DFT results

GGA-PBEsol gives tetragonal Mn4Pd3Ni [I4/mmm] a polycrystalline shear modulus in the Voigt-Reuss-Hill approximation of 54.56 GPa, a VRH-averaged elastic modulus E of 146.7 GPa, a C11 of 226.8 GPa, a C12 of 86.47 GPa, a C13 of 151.4 GPa and a C33 of 188.1 GPa.
MACE-MPA-0 (machine-learned potential) gives tetragonal Cs2CuAuCl6 [I4/mmm] a polycrystalline shear modulus in the Voigt-Reuss-Hill approximation of 6.62 GPa, a VRH-averaged elastic modulus E of 17.07 GPa, a C11 of 24.32 GPa, a C12 of 13.04 GPa, a C13 of 4.06 GPa and a C33 of 31.35 GPa.
GGA-PBEsol predicts that ScBiTe [P4/nmm] has a polycrystalline shear modulus in the Voigt-Reuss-Hill approximation of 29.59 GPa, a VRH-averaged elastic modulus E of 77.11 GPa, a C11 of 105.0 GPa, a C12 of 71.11 GPa, a C13 of 30.61 GPa and a C33 of 115.4 GPa.
MACE-MPA-0 (machine-learned potential) gives rhombohedral Ca2IrBiO6 [R-3] a polycrystalline shear modulus in the Voigt-Reuss-Hill approximation of 41.15 GPa, a VRH-averaged elastic modulus E of 109.5 GPa, a Poisson's ratio (Voigt–Reuss–Hill average) of 0.330, a polycrystalline longitudinal elastic wave velocity vl of 4.851 km/s, a polycrystalline shear wave velocity of 2.441 km/s and a ΘD (elastic) of 339.1 K.
PET-MAD-S 1.6 (machine-learned potential) predicts that Cu2HgGeTe4 [Ama2] has a polycrystalline shear modulus in the Voigt-Reuss-Hill approximation of 15.49 GPa, a VRH-averaged elastic modulus E of 41.87 GPa, a highest phonon frequency at q = 0 for the cell used in the calculation of 198.5 cm-1, a ΔE vs. I-42m order of 55.25 meV per atom, a Poisson's ratio (Voigt–Reuss–Hill average) of 0.351 and a polycrystalline longitudinal elastic wave velocity vl of 3.220 km/s.
PET-MAD-S 1.6 (machine-learned potential) predicts that rhombohedral tristrontium dibismuthide (Sr3Bi2) [R-3c] has a polycrystalline shear modulus in the Voigt-Reuss-Hill approximation of 13.56 GPa, a VRH-averaged elastic modulus E of 34.83 GPa, a structural energy difference relative to the R-3 form of 89.27 meV per atom, a Poisson's ratio (Voigt–Reuss–Hill average) of 0.284, a polycrystalline longitudinal elastic wave velocity vl of 3.016 km/s and a polycrystalline shear wave velocity of 1.656 km/s.
PET-OMat-S (machine-learned potential) predicts that Fe2Rh5Pt [I4/mmm] has a polycrystalline shear modulus in the Voigt-Reuss-Hill approximation of 105.4 GPa, a VRH-averaged elastic modulus E of 231.7 GPa, a C11 of 264.1 GPa, a C12 of -28.37 GPa, a C13 of 52.47 GPa and a C33 of 185.8 GPa.
MACE-MPA-0 (machine-learned potential) gives tetragonal CaCoNiSi2 [P4_2/mmc] a polycrystalline shear modulus in the Voigt-Reuss-Hill approximation of 57.17 GPa, a VRH-averaged elastic modulus E of 143.6 GPa, a C11 of 181.7 GPa, a C12 of 45.73 GPa, a C13 of 68.98 GPa and a C33 of 150.3 GPa.
GGA-PBEsol gives orthorhombic HfPbO4 [Cmmm] a polycrystalline shear modulus in the Voigt-Reuss-Hill approximation of 73.91 GPa, a VRH-averaged elastic modulus E of 194.6 GPa, a Poisson's ratio (Voigt–Reuss–Hill average) of 0.316, a polycrystalline longitudinal elastic wave velocity vl of 5.408 km/s and a polycrystalline shear wave velocity of 2.803 km/s.
MACE-MPA-0 (machine-learned potential) predicts that trigonal Ta3CoNi2Si3 [P3m1] has a polycrystalline shear modulus in the Voigt-Reuss-Hill approximation of 58.78 GPa, a VRH-averaged elastic modulus E of 160.1 GPa, a C11 of 261.8 GPa, a C12 of 156.1 GPa, a C13 of 160.0 GPa and a C33 of 257.9 GPa.
PET-OMat-S (machine-learned potential) gives rhombohedral Co2AgGe4 [R-3m] a polycrystalline shear modulus in the Voigt-Reuss-Hill approximation of 41.76 GPa, a VRH-averaged elastic modulus E of 110.5 GPa, a C11 of 160.4 GPa, a C12 of 86.05 GPa, a C13 of 63.32 GPa and a C33 of 192.4 GPa.
Stillinger-Weber (force field) predicts that monoclinic CdZn2HgSe3Te [Cc] has a polycrystalline shear modulus in the Voigt-Reuss-Hill approximation of 26.71 GPa, a VRH-averaged elastic modulus E of 69.75 GPa, a highest phonon frequency at q = 0 for the cell used in the calculation of 304.9 cm-1, a relative energy taking the Cm atomic ordering with 67% unlike-species pairs as zero of 4.536 meV per atom, a Poisson's ratio (Voigt–Reuss–Hill average) of 0.306 and a polycrystalline longitudinal elastic wave velocity vl of 3.895 km/s.
MACE-MPA-0 (machine-learned potential) gives monoclinic Cu4Hf2Te5S [Cm] a polycrystalline shear modulus in the Voigt-Reuss-Hill approximation of 20.04 GPa, a VRH-averaged elastic modulus E of 50.02 GPa, a Poisson's ratio (Voigt–Reuss–Hill average) of 0.248, a polycrystalline longitudinal elastic wave velocity vl of 2.882 km/s, a polycrystalline shear wave velocity of 1.668 km/s and a ΘD (elastic) of 189.5 K.
PET-MAD-S 1.6 (machine-learned potential) gives rhombohedral Cd5Be3Se6Te2 [R3m] a polycrystalline shear modulus in the Voigt-Reuss-Hill approximation of 17.74 GPa, a VRH-averaged elastic modulus E of 47.51 GPa, a C11 of 66.54 GPa, a C12 of 34.95 GPa, a C13 of 35.22 GPa and a C33 of 111.0 GPa.
SevenNet-0 (machine-learned potential) predicts that rhombohedral Pd2Cu3Ni2 [R3m] has a polycrystalline shear modulus in the Voigt-Reuss-Hill approximation of 46.00 GPa, a VRH-averaged elastic modulus E of 126.6 GPa, a C11 of 250.5 GPa, a C12 of 141.3 GPa, a C13 of 119.9 GPa and a C33 of 268.4 GPa.
PET-MAD-S 1.6 (machine-learned potential) gives monoclinic Be2Ge2P3Sb [C2] a polycrystalline shear modulus in the Voigt-Reuss-Hill approximation of 52.88 GPa, a VRH-averaged elastic modulus E of 128.6 GPa, a Poisson's ratio (Voigt–Reuss–Hill average) of 0.216, a polycrystalline longitudinal elastic wave velocity vl of 5.993 km/s, a polycrystalline shear wave velocity of 3.605 km/s and a ΘD (elastic) of 442.7 K.
MACE-MPA-0 (machine-learned potential) gives Mn3Fe2Co [Cm] a polycrystalline shear modulus in the Voigt-Reuss-Hill approximation of 66.66 GPa, a VRH-averaged elastic modulus E of 157.1 GPa, a Poisson's ratio (Voigt–Reuss–Hill average) of 0.178, a polycrystalline longitudinal elastic wave velocity vl of 4.569 km/s, a polycrystalline shear wave velocity of 2.858 km/s and a ΘD (elastic) of 416.7 K.
PET-OMat-S (machine-learned potential) predicts that tetragonal ScIrSi3 [I4mm] has a polycrystalline shear modulus in the Voigt-Reuss-Hill approximation of 32.67 GPa, a VRH-averaged elastic modulus E of 90.33 GPa, a C11 of 143.2 GPa, a C12 of 118.3 GPa, a C13 of 102.7 GPa and a C33 of 241.3 GPa.
MACE-MPA-0 (machine-learned potential) gives monoclinic Sr2V3O8 [C2/m] a polycrystalline shear modulus in the Voigt-Reuss-Hill approximation of 38.43 GPa, a VRH-averaged elastic modulus E of 103.1 GPa, a Poisson's ratio (Voigt–Reuss–Hill average) of 0.341, a polycrystalline longitudinal elastic wave velocity vl of 6.131 km/s, a polycrystalline shear wave velocity of 3.008 km/s and a ΘD (elastic) of 420.2 K.
PET-OMat-S (machine-learned potential) gives orthorhombic NbPt6Zn [Amm2] a polycrystalline shear modulus in the Voigt-Reuss-Hill approximation of 85.52 GPa, a VRH-averaged elastic modulus E of 226.3 GPa, a highest phonon frequency at q = 0 for the cell used in the calculation of 211.0 cm-1, a ΔE vs. P4/mmm order of 9.039 meV per atom, a Poisson's ratio (Voigt–Reuss–Hill average) of 0.323 and a polycrystalline longitudinal elastic wave velocity vl of 4.301 km/s.
r²SCAN gives rhombohedral SbGaF6 [R-3] a polycrystalline shear modulus in the Voigt-Reuss-Hill approximation of 21.93 GPa, a VRH-averaged elastic modulus E of 49.57 GPa, a C11 of 45.21 GPa, a C12 of -6.90 GPa, a C13 of 22.45 GPa and a C33 of 65.72 GPa.
PET-OMat-S (machine-learned potential) gives cubic TiCo5 [F-43m] a polycrystalline shear modulus in the Voigt-Reuss-Hill approximation of 71.22 GPa, a VRH-averaged elastic modulus E of 187.2 GPa, a C11 of 244.2 GPa, a C12 of 129.3 GPa, a C44 of 82.23 GPa and a Poisson's ratio (Voigt–Reuss–Hill average) of 0.314.
SevenNet-l3i5 (machine-learned potential) predicts that tetragonal Na3SeO4F [I4/mcm] has a polycrystalline shear modulus in the Voigt-Reuss-Hill approximation of 15.81 GPa, a VRH-averaged elastic modulus E of 40.22 GPa, a C11 of 48.29 GPa, a C12 of 14.80 GPa, a C13 of 20.92 GPa and a C33 of 56.49 GPa.
SevenNet-0 (machine-learned potential) gives CeNi2In [Fm-3m] a polycrystalline shear modulus in the Voigt-Reuss-Hill approximation of 15.57 GPa, a VRH-averaged elastic modulus E of 44.38 GPa, a C11 of 108.8 GPa, a C12 of 94.63 GPa, a C44 of 26.14 GPa and a Poisson's ratio (Voigt–Reuss–Hill average) of 0.426.
r²SCAN predicts that tetragonal GeCO4 [I-4] has a polycrystalline shear modulus in the Voigt-Reuss-Hill approximation of 40.44 GPa, a VRH-averaged elastic modulus E of 100.7 GPa, a C11 of 123.4 GPa, a C12 of 7.63 GPa and a C13 of 58.36 GPa.
PET-OMAD-S+D3(BJ) (machine-learned potential) gives rhombohedral Al4Te2SeS [R3m] a polycrystalline shear modulus in the Voigt-Reuss-Hill approximation of 19.83 GPa, a VRH-averaged elastic modulus E of 50.22 GPa, a C11 of 83.02 GPa, a C12 of 25.96 GPa, a C13 of 17.74 GPa and a C33 of 47.86 GPa.
GGA-PBEsol gives CsRbZn2SbP [P-3m1] a polycrystalline shear modulus in the Voigt-Reuss-Hill approximation of 19.28 GPa, a VRH-averaged elastic modulus E of 47.89 GPa, a C11 of 78.29 GPa, a C12 of 30.74 GPa, a C13 of 8.99 GPa and a C33 of 44.13 GPa.
MACE-MPA-0+D3(BJ) (machine-learned potential) gives hexagonal Ga4Se3S [P6_3mc] a polycrystalline shear modulus in the Voigt-Reuss-Hill approximation of 21.26 GPa, a VRH-averaged elastic modulus E of 53.29 GPa, a C11 of 96.16 GPa, a C12 of 29.85 GPa, a C13 of 11.95 GPa and a C33 of 48.62 GPa.
Stillinger-Weber (force field) predicts that Cd5Hg2Te7 [R3m] has a polycrystalline shear modulus in the Voigt-Reuss-Hill approximation of 18.24 GPa, a VRH-averaged elastic modulus E of 47.88 GPa, a C11 of 69.07 GPa, a C12 of 30.51 GPa, a C13 of 28.05 GPa and a C33 of 71.40 GPa.
GGA-PBEsol gives trigonal KCdInCl6 [P312] (lattice parameters set to RbCdInCl6 values) a polycrystalline shear modulus in the Voigt-Reuss-Hill approximation of 5.76 GPa, a VRH-averaged elastic modulus E of 14.97 GPa, a C11 of 30.96 GPa, a C12 of 14.88 GPa and a C13 of 6.63 GPa.
EAM (force field) gives tetragonal ZrTiCo2 [P4_2/mmc] a polycrystalline shear modulus in the Voigt-Reuss-Hill approximation of 39.90 GPa, a VRH-averaged elastic modulus E of 108.7 GPa, a highest phonon frequency at q = 0 for the cell used in the calculation of 292.5 cm-1, a ΔE vs. Fm-3m order of 9.642 meV per atom, a Poisson's ratio (Voigt–Reuss–Hill average) of 0.362 and a polycrystalline longitudinal elastic wave velocity vl of 5.109 km/s.
GGA-PBEsol gives rhombohedral Mg2Zn5S7 [R3m] a polycrystalline shear modulus in the Voigt-Reuss-Hill approximation of 27.21 GPa, a VRH-averaged elastic modulus E of 72.44 GPa, a C11 of 111.8 GPa, a C12 of 54.92 GPa and a C13 of 44.22 GPa.